Simulation summary

Q: What does DFT (LDA) give for Ga2SeTe (GaSe structure) bilayer, AbbA BaaB, layers ordered Te-Ga-Ga-Se then Se-Ga-Ga-Te going up (atomic planes listed from the bottom, A/B/C for anions and a/b/c for cations) (remark: not checked against measurements)?
A: The VB edge position relative to E_vac on the upper side is -5.143 eV and the CBM vs. vacuum (top surface) is -4.073 eV.

Task: estimate the rev-vdW-DF2 with spin-orbit coupling result for parallel CdI2-type ZnBr2-on-ZrS2 bilayer, AbC BcA stacked (sites labeled bottom to top, uppercase for anions and lowercase for cations, strained to the same lattice parameter) (remark: not checked against measurements).
Answer: valence-band maximum (VBM) at Γ vs. vacuum above the slab -6.545 eV, share of the VBM partial charge density in layer 1 from the bottom 99 %, share of the VBM partial charge density in layer 2 from the bottom 1 %, conduction band minimum at M relative to the top vacuum level -5.392 eV, wavefunction weight on layer 1 from the bottom at the conduction band edge E_c 99 % and wavefunction weight on layer 2 from the bottom at the conduction band edge E_c 1 %

Task: estimate the r²SCAN+rVV10 result for a bilayer of GaSe-type Ga2SSe (Se-Ga-Ga-S from the bottom) on GaSe in AbbA BaaB stacking (sites labeled bottom to top, uppercase for anions and lowercase for cations, strained to the same lattice parameter) (remark: not checked against measurements).
Answer: valence band edge E_v relative to the upper vacuum level (at fractional position 0.17 along the line from Γ to K) -6.027 eV, share of the VBM partial charge density in layer 1 from the bottom 48 %, share of the VBM partial charge density in layer 2 from the bottom 52 %, E_CBM at Γ w.r.t. the vacuum above the top surface -3.885 eV, wavefunction weight on layer 1 from the bottom at the conduction band edge E_c 21 % and wavefunction weight on layer 2 from the bottom at the conduction band edge E_c 79 %

Q: What does HSE06 on r²SCAN+rVV10 geometries give for a bilayer of GaSe-type GaInSe2 (Se-In-Ga-Se from the bottom) on SnSe2 in AbC AbbA stacking (sites labeled bottom to top, uppercase for anions and lowercase for cations, strained to the same lattice parameter) (remark: not checked against measurements)?
A: The valence band edge E_v relative to the upper vacuum level (at fractional position 0.25 along the line from Γ to K) is -6.146 eV, the share of the VBM partial charge density in layer 1 from the bottom is 24 %, the share of the VBM partial charge density in layer 2 from the bottom is 76 %, the conduction band minimum at M relative to the top vacuum level is -4.804 eV, the wavefunction weight on layer 1 from the bottom at the conduction band edge E_c is 97 % and the wavefunction weight on layer 2 from the bottom at the conduction band edge E_c is 3 %.

Task: estimate the HSE06 on r²SCAN+rVV10 geometries result for SnSSe (S-Sn-Se from the top) on PtSe2 in the AbC AbC stacking (sites labeled bottom to top, uppercase for anions and lowercase for cations, strained to the same lattice parameter) (remark: not checked against measurements).
Answer: valence band edge E_v relative to the upper vacuum level (at fractional position 0.33 along the line from Γ to K) -6.288 eV, share of the VBM partial charge density in layer 1 from the bottom 86 %, share of the VBM partial charge density in layer 2 from the bottom 14 %, conduction band minimum at M relative to the top vacuum level -5.151 eV, wavefunction weight on layer 1 from the bottom at the conduction band edge E_c 6 % and wavefunction weight on layer 2 from the bottom at the conduction band edge E_c 94 %

Task: estimate the DFT (LDA) result for a bilayer of BiTeI (I-Bi-Te from the bottom) on BiTeI (Te-Bi-I from the bottom) in AbC AbC stacking (atomic planes listed from the bottom, A/B/C for anions and a/b/c for cations) (remark: not checked against measurements).
Answer: VB edge position relative to E_vac on the upper side -5.649 eV and CBM vs. vacuum (top surface) -4.310 eV

Q: What does rev-vdW-DF2 give for 6L WS2 with AbA-BcB-CaC-AbA-BcB-AbA stacking (atomic planes listed from the bottom, A/B/C for anions and a/b/c for cations) (remark: not checked against measurements)?
A: The VB edge position relative to E_vac on the upper side is -5.346 eV and the CBM vs. vacuum (top surface) is -4.358 eV.

Task: estimate the r²SCAN+rVV10 result for PtSSe (S-Pt-Se from the top) on SnS2 in the AbC AbC stacking (sites labeled bottom to top, uppercase for anions and lowercase for cations, strained to the same lattice parameter) (remark: not checked against measurements).
Answer: valence band edge E_v relative to the upper vacuum level (at fractional position 0.41 along the line from Γ to K) -6.653 eV, share of the VBM partial charge density in layer 1 from the bottom 2 %, share of the VBM partial charge density in layer 2 from the bottom 98 %, conduction band minimum at M relative to the top vacuum level -5.941 eV, wavefunction weight on layer 1 from the bottom at the conduction band edge E_c 96 % and wavefunction weight on layer 2 from the bottom at the conduction band edge E_c 4 %

Q: What does optB86b-vdW give for a bilayer of ZrSSe (S-Zr-Se from the bottom) on ZrS2 in AbC BaC stacking (sites lettered from the bottom, anions in capitals, strained to a common lattice) (remark: not checked against measurements)?
A: The VB edge position relative to E_vac on the upper side is -5.906 eV and the CBM vs. vacuum (top surface) is -5.461 eV.

Task: estimate the optB86b-vdW result for a parallel bilayer of GaS in AbbA BccB stacking (at +2% biaxial strain, sites lettered from the bottom, anions in capitals) (remark: not checked against measurements).
Answer: VB edge position relative to E_vac on the upper side -6.023 eV and CBM vs. vacuum (top surface) -4.348 eV

Task: estimate the optB86b-vdW result for a bilayer van der Waals heterostructure of CdCl2 on SnSe2 in the antiparallel AbC AcB configuration (sites labeled bottom to top, uppercase for anions and lowercase for cations, strained to the same lattice parameter) (remark: not checked against measurements).
Answer: VB edge position relative to E_vac on the upper side -6.029 eV and CBM vs. vacuum (top surface) -5.302 eV

Q: What does rev-vdW-DF2 give for a bilayer of GaSe-type Ga2SSe (S-Ga-Ga-Se from the bottom) on GaS in AbbA CbbC stacking (sites lettered from the bottom, anions in capitals, strained to a common lattice) (remark: not checked against measurements)?
A: The VB edge position relative to E_vac on the upper side is -5.825 eV and the CBM vs. vacuum (top surface) is -4.008 eV.

Q: What does r²SCAN+rVV10 give for a bilayer of WSSe (Se-W-S from the bottom) on WSSe (S-W-Se from the bottom) in AbA BcB stacking (at +4% biaxial strain, sites lettered from the bottom, anions in capitals) (remark: not checked against measurements)?
A: The valence-band maximum (VBM) at Γ vs. vacuum above the slab is -5.624 eV, the share of the VBM partial charge density in layer 1 from the bottom is 42 %, the share of the VBM partial charge density in layer 2 from the bottom is 58 %, the conduction band edge at K with respect to the vacuum level above the slab is -4.865 eV, the wavefunction weight on layer 1 from the bottom at the conduction band edge E_c is 100 % and the wavefunction weight on layer 2 from the bottom at the conduction band edge E_c is 0.00 %.

Task: estimate the HSE06 on r²SCAN+rVV10 geometries result for a ZrSSe (Se-Zr-S from the bottom) on HfSe2 bilayer with the HfSe2 layer on AbC and the ZrSSe layer on BcA sites (sites labeled bottom to top, uppercase for anions and lowercase for cations, strained to the same lattice parameter) (remark: not checked against measurements).
Answer: valence-band maximum (VBM) at Γ vs. vacuum above the slab -6.018 eV, share of the VBM partial charge density in layer 1 from the bottom 99 %, share of the VBM partial charge density in layer 2 from the bottom 1 %, conduction band minimum at M relative to the top vacuum level -4.979 eV, wavefunction weight on layer 1 from the bottom at the conduction band edge E_c 16 % and wavefunction weight on layer 2 from the bottom at the conduction band edge E_c 84 %

Task: estimate the HSE06 on r²SCAN+rVV10 geometries result for a bilayer of HfSSe (Se-Hf-S from the bottom) on HfSSe (S-Hf-Se from the bottom) in AbC BcA stacking (sites lettered from the bottom, anions in capitals) (remark: not checked against measurements).
Answer: valence-band maximum (VBM) at Γ vs. vacuum above the slab -6.299 eV, share of the VBM partial charge density in layer 1 from the bottom 50 %, share of the VBM partial charge density in layer 2 from the bottom 50 %, conduction band minimum at M relative to the top vacuum level -4.868 eV, wavefunction weight on layer 1 from the bottom at the conduction band edge E_c 50 % and wavefunction weight on layer 2 from the bottom at the conduction band edge E_c 50 %

Q: What does rev-vdW-DF2 give for a bilayer of GaSe-type GaInSe2 (Se-Ga-In-Se from the bottom) in AbbA BccB stacking (atomic planes listed from the bottom, A/B/C for anions and a/b/c for cations) (remark: not checked against measurements)?
A: The VB edge position relative to E_vac on the upper side is -5.954 eV and the CBM vs. vacuum (top surface) is -5.030 eV.

Task: estimate the DFT (PBEsol) result for an α-In2Se3-type monolayer of Ga2SeTe2 (Te-Ga-Se-Ga-Te from the bottom) (relaxation started from the polar configuration with the tetrahedral metal site below the octahedral one) (remark: not checked against measurements; another form is lower than the polar one).
Answer: VB edge position relative to E_vac on the upper side -5.385 eV and CBM vs. vacuum (top surface) -4.811 eV

Q: What does DFT (r2SCAN) give for NbOI2-structured monolayer ZrOI2 (optimized after seeding polar displacements) (remark: not checked against measurements; it has no polar well)?
A: The VB edge position relative to E_vac on the upper side is -5.970 eV and the CBM vs. vacuum (top surface) is -4.649 eV.

Task: estimate the r²SCAN+rVV10 result for the SnS-type monolayer Ge2STe with Ge and S in the upper half and Ge and Te in the lower half (optimized after seeding polar displacements) (remark: not checked against measurements; another form is lower than the polar one).
Answer: E_VBM − E_vac,above at k = 0.80·ΓX -4.581 eV and conduction band edge at Y with respect to the vacuum level above the slab -3.423 eV

Task: estimate the rev-vdW-DF2 with spin-orbit coupling result for a bilayer of α-In2Se3-type Ga2Te3 (fourfold side down) in AbBcA BcCaB stacking (atomic planes listed from the bottom, A/B/C for anions and a/b/c for cations) (remark: not checked against measurements; rough, as the gap is nearly or fully closed; a layer's own planes slip at some shifts, so it may keep its form only by symmetry).
Answer: valence-band maximum (VBM) at Γ vs. vacuum above the slab -5.155 eV, share of the VBM partial charge density in layer 1 from the bottom 2 %, share of the VBM partial charge density in layer 2 from the bottom 98 %, CBM with respect to the top-surface vacuum level (at 0.96 of the distance from Γ to M) -5.276 eV, wavefunction weight on layer 1 from the bottom at the conduction band edge E_c 65 % and wavefunction weight on layer 2 from the bottom at the conduction band edge E_c 35 %

Task: estimate the optB86b-vdW result for a bilayer of SnSSe (Se-Sn-S from the bottom) on ZrS2 in AbC AbC stacking (sites lettered from the bottom, anions in capitals, strained to a common lattice) (remark: not checked against measurements).
Answer: VB edge position relative to E_vac on the upper side -6.314 eV and CBM vs. vacuum (top surface) -5.762 eV

Q: What does optB86b-vdW give for a parallel bilayer of GeI2 in AbC AbC stacking (sites lettered from the bottom, anions in capitals) (remark: not checked against measurements)?
A: The VB edge position relative to E_vac on the upper side is -5.911 eV and the CBM vs. vacuum (top surface) is -3.859 eV.

Task: estimate the PBEsol with spin-orbit coupling result for a single CuInP2S6-type layer of AgScP2S6 (up-polarized, optimized from a polar initial structure) (remark: not checked against measurements; it has no polar well).
Answer: valence band maximum relative to the vacuum above (at M) -6.059 eV and conduction band edge at K with respect to the vacuum level above the slab -4.186 eV

Task: estimate the DFT (r2SCAN) result for an α-In2Se3-type monolayer of GaInSSe2 (Se-Ga-S-In-Se from the bottom) (relaxed from a polar start, fourfold metal below and sixfold above) (remark: not checked against measurements).
Answer: VB edge position relative to E_vac on the upper side -6.503 eV and CBM vs. vacuum (top surface) -5.620 eV